r²SCAN gives ordered Mg1.5Zn0.5Pt [Cmmm, #65] a g(EF) of 0.30 per eV per atom.
r²SCAN gives Hf5Ni2Pt [Ibam, #72] a g(EF) of 0.96 per eV per atom.
r²SCAN predicts that Zr6NiAu2 [P-62m, #189] has a g(EF) of 1.33 per eV per atom.
r²SCAN predicts that VFeCoIr [Pmmm] has a g(EF) of 0.73 per eV per atom.
r²SCAN predicts that Y6Ga2Al [Immm] has a g(EF) of 0.43 per eV per atom.
r²SCAN gives SrY2Ni4Ga2 [C2/m, #12] a g(EF) of 0.61 per eV per atom.
r²SCAN predicts that Ta6W5Mn [Immm, #71] has a g(EF) of 0.67 per eV per atom.
r²SCAN predicts that TbTi2Ga4 [I4/mmm, #139] has a g(EF) of 0.51 per eV per atom.
r2SCAN+U gives La2NiRhO6 [C2/m, #12] a g(EF) of 0.079 per eV per atom.
r2SCAN+U gives YCu3Pt4O12 [Im-3] a g(EF) of 0.28 per eV per atom.
r²SCAN predicts that LiIrPt2 [Cmmm] has a g(EF) of 0.50 per eV per atom.
r²SCAN predicts that Hf5Sn3S [P6_3/mcm, #193] has a g(EF) of 0.38 per eV per atom.